{"compound": "AgRbSiF6", "space_group": "P312, No. 149", "method": "GGA-PBEsol", "formation energy from the elements [eV/atom]": -2.69}
{"compound": "L12 AlPt3", "system": "(111) in-plane biaxial strain of -2%", "method": "MEAM (force field)", "strain-induced change in total energy [meV atom⁻¹]": 15.00, "average in-plane stress (σxx + σyy)/2 (tensile > 0) [GPa]": -8.669}